| crystal | symmetry | theory | remark | bulk modulus B [GPa] |
|---|---|---|---|---|
| HgZn3Se2Te2 | P3m1 | PBEsol | - | 52 |
| TiCuGeSi | P4/nmm | PBEsol | - | 136 |
| Sc3In3TiSe8 | R-3m | PBEsol | - | 40 |
| KNaCd2Bi2 | P4mm | HSE06 | - | 19 |
| Mg6LaTi | P4/mmm | PBEsol | not the ground state | 41 |
| GaAl3N3P | Amm2 | PET-OMat-S (machine-learned potential) | - | 138 |
| NiRhAl2 | P3m1 | SevenNet-l3i5 (machine-learned potential) | - | 118 |
| LaNi2Ge | R-3m | PBEsol | - | 102 |
| TiHfZr2 | P4/mmm | HSE06 | - | 98 |
| InGa6P7 | I-4m2 | PET-MAD-S 1.6 (machine-learned potential) | - | 76 |
| Mg2GeSiSb4 | I-4 | PBEsol | - | 45 |
| La2FeSn | R3m | PET-OMat-S (machine-learned potential) | not the ground state | 35 |
| V2W3 | R-3m | HSE06 | - | 278 |
| V2In | I4/mmm | PET-OMat-S (machine-learned potential) | - | 126 |
| Ba3PdO4 | I4/mmm | PET-MAD-S 1.6 (machine-learned potential) | - | 89 |
| Ti2VC3 | Immm | PET-OMat-S (machine-learned potential) | - | 265 |